Computed values

[r²SCAN] Ruddlesden–Popper Cs2PbI2Cl2: average volume per atom = 44 Å³/atom